Computed values

| compound | symmetry | system | functional | remark | result |
|---|---|---|---|---|---|
| Ta3W2Al6 | Cmmm, no. 65 | - | PET-OMAD-S (machine-learned potential) | - | formation energy -0.09 eV per atom |
| Pd8GaGe2 | Immm | (001) surface, 5.8 Å film | r²SCAN+SOC | - | computed band gap 0.00 eV |
| Pd2Au4In3 | C2/c, no. 15 | (001) surface, 5.1 Å thick film | DFT-HSE06 | doubtful | density of states within about 0.2 eV of the Fermi level 0.421 states/eV per atom |
| NbW2Ge2Si4 | I4mm, no. 107 | (110) surface, 4.6 Å thick film | BLYP | - | density of states within about 0.2 eV of the Fermi level 0.588 states/eV per atom |
| RuNiGeSi | P21 | (100) surface, 9.3 Å film | DFT-PBEsol | - | work function 4.42 eV |
| TaNb3Se8 | Imm2 | - | r²SCAN+D3(BJ) | - | density of states within about 0.4 eV of the Fermi level 0.661 states/eV per atom; energy of mixing from TaSe2 and NbSe2 in the P63/mmc structure -2.616 meV/atom |
| CuO2Br | R-3m | (11-20) surface, 6.3 Å film | DFT-PBEsol | - | density of states within about 0.2 eV of the Fermi level 0.674 states/eV per atom; largest spin moment on one atom 0.000 μB |
| RuIn3 | Pnma, no. 62 | (100) surface, 7.3 Å thick film | HISS | doubtful: it includes the strain energy of another functional's geometry | surface energy 1.40 J/m² |